Q: What does GGA-PBEsol give for the (100) facet of AgCuNiSn (Pmn21) (film 6.5 angstroms in thickness)?
A: The γ_surf is 1.16 J/m2.

Q: What does GGA-PBE give for the (0001) facet of alpha-quartz silicon(IV) oxide (P3121) (film 9.1 angstroms in thickness) (remark: doubtful: it includes the strain energy of another functional's geometry)?
A: The γ_surf is 2.22 J/m2.
Experiment gives SiO2 (quartz, P3121) a mean surface energy of 0.78 J/m² (powder).

Q: What does GGA-PBEsol give for the (110) facet of LiIn (Pm-3m) (film 9.4 angstroms in thickness)?
A: The γ_surf is 0.50 J/m2.

Q: What does RPBE give for the (100) facet of AuCuAl2 (P21/m) (film 12.4 angstroms in thickness) (remark: doubtful: it includes the strain energy of another functional's geometry)?
A: The γ_surf is 1.13 J/m2.

Q: What does PBE+D3 give for the (10-10) facet of wurtzite gallium mononitride (film 5.6 angstroms in thickness) (remark: doubtful: it includes the strain energy of another functional's geometry)?
A: The γ_surf is 1.79 J/m2.

Q: What does GGA-PBEsol give for the (001) surface of RhSn (P213) (10.3 Å film)?
A: The γ_surf is 1.21 J/m2.

Task: estimate the PET-OMAD-S (machine-learned potential) result for the (100) facet of Rh2Sn (Pnma) (film 8.3 angstroms in thickness).
Answer: γ_surf 1.72 J/m2

Task: estimate the GGA-PBEsol result for the (110) surface of KNaSe (F-43m) (5.2 Å film).
Answer: γ_surf 0.21 J/m2

Task: estimate the LDA result for the (101) surface of AlIn (P4/mmm) (12.9 Å film) (remark: doubtful: it includes the strain energy of another functional's geometry).
Answer: γ_surf 0.62 J/m2

Task: estimate the GGA-PBE result for the (10-10) facet of Nb2CN (P-3m1) (film 10.4 angstroms in thickness) (remark: doubtful: it includes the strain energy of another functional's geometry).
Answer: γ_surf 2.22 J/m2

Q: What does LDA give for the (100) facet of YSc3In2N6 (C2/m) (film 4.9 angstroms in thickness) (remark: doubtful: it includes the strain energy of another functional's geometry)?
A: The γ_surf is 2.54 J/m2.

Q: What does PET-OMAD-S (machine-learned potential) give for the (11-20) facet of HfNbCN (R3m) (film 6.3 angstroms in thickness)?
A: The γ_surf is 3.08 J/m2.